Within DFT-PBEsol, MnCoPdNi [Pmm2, orthorhombic] (+2% biaxial strain in the (010) plane) is found to have an a-axis length of 2.682 Å, a unit-cell parameter b of 3.475 Å, a c-axis length of 5.303 Å, a ρ of 9.374 g cm⁻³, a mean NN distance of 2.475 Å and a shortest Mn–X distance (X in the first shell) of 2.432 Å. hexagonal lanthanum oxide (-1% uniaxial strain along [0001]) was studied in DFT-PBE, where its a-axis length equals 3.947 Å, its c-axis length equals 6.121 Å, its ρ equals 6.550 g cm⁻³, its mean NN distance equals 2.444 Å, its shortest La–X distance (X in the first shell) equals 2.371 Å and its longest La bond length in the first coordination shell equals 2.734 Å. Experimentally, unstrained La2O3 (hexagonal La2O3 type, P-3m1) has a = 3.93, c = 6.12 Å (X-ray diffraction). Experimentally, unstrained La2O3 (hexagonal, P-3m1) has a density of 6.51 g/cm³ (X-ray). Within DFT-PBE, CsCrP2Se7 [C2, monoclinic] (+1% uniaxial strain along [100]) is found to have an a-axis length of 9.320 Å, a unit-cell parameter b of 10.27 Å, a c-axis length of 7.428 Å, a ρ of 3.779 g cm⁻³, a mean NN distance of 2.397 Å and a shortest Cr–X distance (X in the first shell) of 2.542 Å. Within rev-vdW-DF2, CdI2-type iron(II) iodide (-4.5% biaxial strain in the (0001) plane) is found to have an a-axis length of 3.782 Å, a c-axis length of 6.808 Å, a ρ of 6.099 g cm⁻³, a mean NN distance of 2.759 Å, a shortest Fe–X distance (X in the first shell) of 2.759 Å and a longest Fe bond length in the first coordination shell of 2.759 Å. Experimentally, unstrained FeI2 (CdI2 type, P-3m1) has a = 4.04, c = 6.74 Å. Experimentally, unstrained FeI2 (P-3m1) has a density of 5.3 g/cm³. Within DFT-PBEsol, Y2TaNbO8 [C2] (+1.2% biaxial strain in the (010) plane) is found to have an a-axis length of 7.043 Å, a unit-cell parameter b of 10.80 Å, a c-axis length of 5.107 Å, a ρ of 6.544 g cm⁻³, a mean NN distance of 1.967 Å and a shortest Y–X distance (X in the first shell) of 2.310 Å. HgZn3S2Se2 [Amm2, orthorhombic] (-1% biaxial strain in the (010) plane) was studied in DFT-PBEsol, where its a-axis length equals 3.934 Å, its unit-cell parameter b equals 7.994 Å, its c-axis length equals 11.16 Å, its ρ equals 5.855 g cm⁻³, its mean NN distance equals 2.380 Å and its shortest Se–X distance (X in the first shell) equals 2.422 Å. La8Ni2Cr2O17 [C2, monoclinic] was studied in PBE+U, where its a-axis length equals 11.29 Å, its unit-cell parameter b equals 11.20 Å, its c-axis length equals 6.827 Å and its angle β between the conventional lattice vectors a and c equals 113.9 degrees. Within DFT-PBEsol, Sr2SnTiO6 [P4/mmm] (started as P4/mmm) is found to have an a-axis length of 3.989 Å, a c-axis length of 7.943 Å, a ρ of 5.752 g cm⁻³, a mean NN distance of 2.123 Å and a minimum Sn–neighbor distance d_min of 1.994 Å. HfV4C3 [P63/mmc] (at 5 GPa) was studied in DFT (r2SCAN), where its a-axis length equals 2.922 Å, its c-axis length equals 23.67 Å, its ρ equals 7.937 g cm⁻³, its mean NN distance equals 2.140 Å, its shortest C–X distance (X in the first shell) equals 1.992 Å and its longest C bond length in the first coordination shell equals 2.081 Å. In3GaN3As [Pm, monoclinic] (-2.4% uniaxial strain along [100]) was studied in DFT (r2SCAN), where its a-axis length equals 5.954 Å, its unit-cell parameter b equals 3.606 Å, its c-axis length equals 6.343 Å, its ρ equals 6.477 g cm⁻³, its mean NN distance equals 2.143 Å and its shortest As–X distance (X in the first shell) equals 2.361 Å. Na2CuCrF6 [Pnnm, orthorhombic] was studied in PBE+U, where its a-axis length equals 5.396 Å, its unit-cell parameter b equals 5.403 Å and its c-axis length equals 9.581 Å. HfZr2MoC2N2 [Cm] (+1.5% biaxial strain in the (001) plane) was studied in DFT (r2SCAN), where its a-axis length equals 12.65 Å, its unit-cell parameter b equals 3.238 Å, its c-axis length equals 5.528 Å, its ρ equals 8.389 g cm⁻³, its mean NN distance equals 2.241 Å and its shortest C–X distance (X in the first shell) equals 2.204 Å. Sc2Fe17C3 [R-3m] (-1.2% uniaxial strain along [0001]) was studied in DFT-PBEsol, where its a-axis length equals 8.314 Å, its c-axis length equals 12.13 Å, its ρ equals 7.375 g cm⁻³, its mean NN distance equals 2.008 Å, its shortest Fe–X distance (X in the first shell) equals 1.820 Å and its longest Fe bond length in the first coordination shell equals 2.939 Å. Cs2FeO2 [Ibam, orthorhombic] was studied in PBE+U, where its a-axis length equals 8.015 Å, its unit-cell parameter b equals 10.78 Å and its c-axis length equals 5.689 Å. Within DFT (r2SCAN), AuCuSnBi [P3m1, trigonal] is found to have an a-axis length of 4.389 Å, a c-axis length of 5.332 Å, a ρ of 10.98 g cm⁻³ and a mean NN distance of 2.707 Å. LiMg7 [P-6m2, hexagonal] (+0.5% biaxial strain in the (0001) plane) was studied in DFT-PBEsol, where its a-axis length equals 6.373 Å, its c-axis length equals 5.049 Å, its ρ equals 1.656 g cm⁻³, its mean NN distance equals 3.118 Å, its shortest Li–X distance (X in the first shell) equals 3.110 Å and its longest Li bond length in the first coordination shell equals 3.187 Å.